r2SCAN+rVV10 predicts that the point defect Pb_W in Ba2WO5 [#62] (on 1 of 4 sublattice sites) (remark: doubtful: it includes the strain energy of another functional's geometry) has a substitution energy E_sub of 9.05 eV.
DFT (LDA) predicts that the (110) surface of MnAuAg [#107] (thickness t = 9.4 Å) (remark: doubtful: it includes the strain energy of another functional's geometry) has a surface energy γ of 1.69 J m⁻².
DFT-HSE06 gives Y5Ir2In4 [#55] a DOS near EF (about ±0.4 eV) of 0.424 states/eV per atom.
DFT-r2SCAN predicts that a neutral Cu interstitial in Li2ScMnS4 [P2/m] (32-atom cell) has a DOS near EF (about ±0.4 eV) of 0.200 states/eV per atom, a DOS spin polarization near EF of 99.26 %, a net spin magnetic moment per cell of 17 Bohr magnetons and a largest single-site spin moment (m_max) of 4.165 Bohr magnetons.